* ordered AgZnIn0.5Ga0.5S3 in P1, no. 1: HSE06 hybrid DFT (remark: doubtful: it includes the strain energy of another functional's geometry) energy of mixing ΔE_mix (reference states: AgZnGaS3 and AgZnInS3, both in space group Cm) 1.768 meV atom⁻¹